First-principles data

An isolated sheet of Zr2Se3S3 (-2% in-plane biaxial strain) was studied in PBE (remark: doubtful), where its E_vac − EF equals 4.86 eV.
Within revPBE, an isolated sheet of Hf3TaS3Se5 (+0.5% in-plane biaxial strain) is found to have an E_vac − EF of 4.92 eV.
Within rev-vdW-DF2, an isolated sheet of WNbTe4 (tungsten niobium telluride) is found to have an E_vac − EF of 5.08 eV.
Within PBEsol, a sheet of FeCl2 is found to have an E_vac − EF of 5.29 eV.
A sheet of Nb2SeTe3 (+1.6% uniaxial strain along a shortest lattice vector, other dimensions held) was studied in LDA, where its E_vac − EF equals 5.33 eV.
A sheet of Hf3TaS6Se2 (+1.5% biaxial strain in its plane) was studied in PBE+rVV10L, where its E_vac − EF equals 5.17 eV.
A sheet of HfVSe4 was studied in HSEsol (remark: doubtful: this k-mesh is coarse for a metal), where its E_vac − EF equals 5.89 eV.
An isolated sheet of CoNiO4 (cobalt nickel oxide) (uniaxial strain εxx = -2%, x ∥ shortest lattice vector) was studied in WC, where its E_vac − EF equals 7.80 eV.
An isolated sheet of Nb2CS2 (uniaxial strain εxx = +3%, x ∥ shortest lattice vector) was studied in LDA, where its E_vac − EF equals 5.79 eV.
An isolated sheet of ZrTiSe4 (zirconium titanium selenide) was studied in PBEsol, where its E_vac − EF equals 5.36 eV.
Within PBE, an isolated sheet of LuNbSe6 (lutetium niobium selenide) (remark: doubtful) is found to have an E_vac − EF of 5.61 eV.
Within PBEsol, an isolated sheet of In2Te3 (indium telluride) (using the Sb2Te3 cell parameters) is found to have an E_vac − EF of 5.44 eV.
An isolated sheet of Ti2VS4Se2 was studied in PBE (remark: doubtful), where its E_vac − EF equals 5.63 eV.
An isolated sheet of VSnSe4 (vanadium tin selenide) was studied in r²SCAN, where its E_vac − EF equals 5.84 eV.
Within PBE+SOC, an isolated sheet of ZrSnSe3Te (+3% in-plane biaxial strain) (remark: doubtful) is found to have an E_vac − EF of 5.51 eV.
An isolated sheet of NbZrSnSe6 (niobium zirconium tin selenide) was studied in PBEsol, where its E_vac − EF equals 5.47 eV.
An isolated sheet of HfTiS2Se2 was studied in PBEsol, where its E_vac − EF equals 5.47 eV.
Within PBEsol, an isolated sheet of TaS2 (tantalum sulfide) is found to have an E_vac − EF of 5.97 eV.
Within MS2, an isolated sheet of NbSnSe2Te2 (remark: doubtful) is found to have an E_vac − EF of 4.99 eV.
Within revPBE, an isolated sheet of CuO (copper oxide) is found to have an E_vac − EF of 4.74 eV.
Within LDA, a sheet of CuC2N2S2 is found to have an E_vac − EF of 5.70 eV.
An isolated sheet of TiTe2 (titanium telluride) was studied in PBE (remark: doubtful), where its E_vac − EF equals 4.88 eV.
An isolated sheet of MoZrSe4 (molybdenum zirconium selenide) was studied in r²SCAN, where its E_vac − EF equals 5.86 eV.
Within PBEsol, an isolated sheet of Sn4S4Te3Se (+2% in-plane biaxial strain) (remark: doubtful) is found to have an E_vac − EF of 5.67 eV.